DFT results

r2SCAN+U run on Mn1 O4 Pt1 [P2_1/c] finished: computed electronic band gap = 1.08 eV